| Formula | Symmetry | System | Theory | Remark | Result |
|---|---|---|---|---|---|
| Ge₃Si₃N₈ | Cc | indium incorporated on the germanium sublattice (InGe) (site 2 of 3), substituted fraction x = 1/6 | AM05 | doubtful: it includes the strain energy of another functional's geometry | ΔE_sub 3.0 eV |
| lithium scandate(001) surface | P4₁2₁2 | slab thickness = 9.9 Å | r2SCAN meta-GGA | - | theoretical E_g^dir 3.964 eV |
| monoclinic gallium(III) selenide(010) surface | - | slab thickness = 11.7 Å | DFT (PBEsol) | - | nearest-neighbor distance averaged over all atoms 2.379 Å; film thickness measured between the outermost atomic centers 10.12 Å; minimum atomic pair distance r_min 2.324 Å |
| ScInN₂ | P4/mmm | oxygen incorporated on the nitrogen sublattice (ON) (next to 2 In and 4 Sc), substituted fraction x = 1/16 | DFT (PBEsol) | doubtful | net spin magnetic moment per cell 0.256 μB; maximum local spin moment 0.020 μB |
| K₃SbO₄ | P2/c | - | DFT (PBEsol) | - | cell parameter a 6.530 Å; b-axis lattice constant 7.349 Å; cell length c 5.691 Å |
| Ge₅C₃ | P4̄3m | - | GFN1-xTB (tight binding) | - | G_H 66.51 GPa; Young's modulus (Voigt–Reuss–Hill average) 168.6 GPa; C11 191.5 GPa; C12 85.15 GPa; C44 77.24 GPa; ω_max(Γ) of the simulation cell 506.8 cm⁻¹ |
| Cs₂Pd₃Se₄ | Fmmm | - | DFT (PBEsol) | - | ΔE_f -0.7 eV per atom |
| Ta₂W₃Ge₅Si₅ | Cm | neutral vacancy on the silicon sublattice (VSi) (next to 3 Ge, 2 Si, 1 Ta and 4 W), 45-atom cell, μ_i = μ_i(pure element) | DFT (PBE) | doubtful: it includes the strain energy of another functional's geometry | formation energy 2.0 eV |
| Sc2InN3 | I4/mmm | O substituting for N (next to 4 In and 2 Sc), 1 in 15 | DFT (PBE) | - | ΔE_sub -2.5 eV |
| epsilon-FeSi-type nickel monosilicide | - | copper incorporated on the nickel sublattice (CuNi), doped with 12.5% copper | DFT (PBEsol) | - | density of states N(E) averaged over approximately E_F ± 0.4 eV 0.399 states/eV per atom |
| Na2BrCl | P4/mmm | - | HSE06 hybrid DFT | doubtful: it includes the strain energy of another functional's geometry | mixing energy relative to NaCl and NaBr in the Fm3̄m structure 11.87 meV atom⁻¹ |
| ZrTiH4 | C2/m | Hf substituting for Zr, 1 in 4 | DFT (PBEsol) | - | density of states N(E) averaged over approximately E_F ± 0.4 eV 0.331 states/eV per atom |
| Nb2Ru3Co3 | P-4m2 | Au substituting for Ru (next to 4 Co, 4 Nb and 4 Ru), 16.7% Au | DFT (PBE) | - | density of states N(E) averaged over approximately E_F ± 0.4 eV 1.006 states/eV per atom |
| lithium fluoride | Fm3̄m | neutral vacancy on the lithium sublattice (VLi), supercell of 54 atoms | DFT (PBE) | - | net spin magnetic moment per cell 1 μB; maximum local spin moment 0.077 μB |
| ZrTiSi₂ | Pmn2₁ | - | DFT (PBE) | - | density of states N(E) averaged over approximately E_F ± 0.2 eV 0.299 states/eV per atom; G_H 94.92 GPa; Young's modulus (Voigt–Reuss–Hill average) 233.3 GPa |
| GaAlO3 | Cm | Ge substituting for Al (6-fold site), 1 in 6 | DFT (PBEsol) | - | ΔE_sub 5.3 eV |
| Al | Fm-3m | - | DFT (PBE) | - | density of states N(E) averaged over approximately E_F ± 0.2 eV 0.410 states/eV per atom |
| GaAl₃N₄ | C222 | neutral vacancy on the nitrogen sublattice (VN) (next to 2 Al and 2 Ga), in-plane biaxial strain of -2.4%, (110) orientation (pseudocubic {100}), 32-atom simulation cell | DFT (PBEsol) | doubtful | net spin magnetic moment per cell 0.186 μB; maximum local spin moment 0.024 μB |
| WO3 | Pm-3m | N substituting for O, 1 in 24 | DFT (PBEsol) | - | cell parameter a 3.815 Å; average distance from the impurity site to the 2 nearest atoms 1.920 Å; atomic volume change ΔΩ/Ω_0 0.567 % |
| lead selenide | Cmcm | free-standing 2D crystal, thickness of 2 layers | rev-vdW-DF2 | - | ionization potential (IP) 4.6 eV |
| wurtzite indium nitride(112̄0) surface | - | slab thickness = 5.4 Å | PBE+D3 | doubtful: it includes the strain energy of another functional's geometry | surface energy σ 1.5 J/m² |
| SnGeSi₂O₈ | Cmm2 | neutral vacancy on the oxygen sublattice (VO) (next to 1 Ge and 2 Si), 24-atom cell, μ_i = μ_i(pure element) | DFT (PBEsol) | - | formation energy 4.6 eV |
| GaAlB₂N₄(112̄0) surface | P3m1 | slab thickness = 5.8 Å | HSE06@PBE | - | theoretical E_g^dir 3.230 eV |
| Ti₆Ir₇Al₁₆ | Fm3̄m | niobium incorporated on the titanium sublattice (NbTi), substituted fraction x = 1/6 | PET-OMAD-S (machine-learned potential) | - | ΔE_sub 0.1 eV |